DFT results

At the HSE06 on r2SCAN geometries level, a Zn atom (bonded to 6 O at 1.99 to 2.27 Å) in non-crystalline InGaZnO4 (defect-free, melt-quenched sample 2) (remark: such values missed their lab check; a learned potential made the glass; the sign means little, as η is near 1) shows a quadrupole coupling C_Q of ⁶⁷Zn of -3.0 MHz.